PET-OMat-S (machine-learned potential) run on Na3Sr2CaAsSb2 [Amm2] finished: K0 = 31 GPa